Computed values

formula, space group, system, method, remark, result
Fe3Pt2Ni, P4/mmm, "(110) surface, 3.7 Å film", PBEsol+DMFT, -, calculated bandgap 0.00 eV
RuWO5, Pmma, "neutral V_O (next to 2 O, 1 Ru and 2 W), 28 atoms per supercell", r2SCAN+rVV10, -, DOS within ~0.4 eV of E_F 0.234 states/eV per atom
Cd4Se3Te, R3m, "P_Se (site 3 of 3), 1 out of 12", r2SCAN+D3(BJ), -, calculated largest eigenvalue gap in the neighborhood of the Fermi level 0.826 eV; calculated energy separation between the highest filled and lowest empty states 0.000 eV
Ga4Al2P3Sb3, P3m1, "neutral Ga-on-Al antisite (next to 3 P and 1 Sb), 36-atom cell, from the pure elements", HSE06, doubtful: it includes the strain energy of another functional's geometry, formation energy 0.37 eV
La3TiSb5, P63/mcm, "Ga substituting for Sb (8-fold site), 1 in 20", r2SCAN, -, DOS within ~0.4 eV of E_F 0.381 states/eV per atom
Hg3ZnSe4, I-42m, "neutral V_Se, 32-atom simulation cell, with respect to the elemental phases", HSE06, doubtful: it includes the strain energy of another functional's geometry, formation energy 1.84 eV
Fe4Ni5, I4/mmm, -, r2SCAN, -, calculated bandgap 0.00 eV
IrCoPbO6, P312, "neutral O interstitial, 27-atom cell", r2SCAN, "doubtful: the cells may be in different spin or electronic states, so their differences needn't come from the stated change", net spin magnetic moment per cell 6.208 Bohr magnetons
InGa4P2Sb3, R3m, -, MACE-MPA-0 (machine-learned potential), -, Voigt–Reuss–Hill shear modulus 26.39 GPa; Young's modulus (Voigt–Reuss–Hill average) 68.17 GPa; c11 94.60 GPa; c12 36.81 GPa; c13 30.20 GPa; c33 107.8 GPa
ScZrSi, P-62m, -, PBEsol, -, DOS within ~0.4 eV of E_F 1.072 states/eV per atom
Rb2NiF4, I4/mmm, -, PBEsol+DMFT, -, largest lasting magnetic moment of any d shell in the paramagnetic regime 1.930 Bohr magnetons; largest instantaneous d-shell magnetic moment 1.948 Bohr magnetons
CaCuZnAl, R3m, -, PET-OMAD-S (machine-learned potential), -, c44 20.01 GPa; Poisson's ratio (Hill) 0.238; longitudinal wave velocity of the polycrystalline aggregate 4.843 km/s; transverse wave speed c_T in a polycrystalline solid 2.839 km/s; θ_D from elastic constants 347.5 K
Ru3CuNiAl5, Pm, -, PET-OMat-S (machine-learned potential), -, average volume per atom 13.2 Å³/atom
La6BiSb3Te2, P-1, "K_La (next to 1 Bi, 3 Sb and 2 Te), 1 out of 18", WC, doubtful: it includes the strain energy of another functional's geometry, substitution energy E_sub 1.58 eV
Ta7Se12, C2/m, "2D slab, 2L", rev-vdW-DF2, -, E_vac − E_F 5.44 eV
Y2C3N6, C2/m, "Sn_Y, 1 out of 6", PBEsol, -, lattice parameter a 14.16 Å; unit cell dimension b 3.745 Å; unit-cell parameter c 5.204 Å; average bond length at the dopant site (7 nearest neighbors) 2.416 Å; volumetric strain based on volume per atom 0.081 %
Hf2CSb, R-3m, "(11-20) surface, 8.5 Å film", PBEsol, -, DOS within ~0.2 eV of E_F 0.553 states/eV per atom
(110) NbNiAl2 surface, P4/mmm, t_film = 10.1 Å, HSE06, -, DOS within ~0.2 eV of E_F 0.360 states/eV per atom
Pd6NiAg, P4/mmm, -, HSE06, "doubtful: the cells may be in different spin or electronic states, so their differences needn't come from the stated change", DOS within ~0.4 eV of E_F 0.459 states/eV per atom; spin polarization P close to the Fermi level -51.22 %; maximum spin magnetic moment on a single atom 1.437 Bohr magnetons
BaCuGa2, Cmcm, -, HSE12s, -, DOS within ~0.2 eV of E_F 0.403 states/eV per atom
(110) CoPtCuAl5 surface, P4mm, t_film = 4.0 Å, r2SCAN, -, DOS within ~0.2 eV of E_F 0.490 states/eV per atom; spin polarization P close to the Fermi level -9.46 %; maximum spin magnetic moment on a single atom 1.247 Bohr magnetons
Nb2Te, P4/nmm, "2D slab, 1-layer-thick film", HSE06+D3(BJ), -, DOS within ~0.2 eV of E_F 0.607 states/eV per atom
Pt2AuCu5, I4/mmm, "neutral V_Pt, 32 atoms per supercell", PBEsol, -, DOS within ~0.4 eV of E_F 0.410 states/eV per atom
La6NO5, C2/m, -, r2SCAN, -, average volume per atom 17.3 Å³/atom